| Formula | Symmetry | Case | Method | E_f [eV] |
|---|---|---|---|---|
| VPO4F | P-1, triclinic | neutral P vacancy (Vac_P), 28-atom cell, chemical potentials of the pure elements | DFT-PBEsol | 6.43 |